{"compound": "LiIrO₂", "space_group": "R3̄m", "method": "r²SCAN", "density ρ [g/cm^3]": 9.78, "E_hull (compound itself excluded from the hull) [meV per atom]": 158, "atomization energy per atom [eV atom⁻¹]": 4.78}
{"compound": "PrNiO₃ perovskite", "space_group": "Pnma", "method": "r²SCAN+U", "remark": "4f levels left out", "calculated band-gap energy [eV]": 0.00}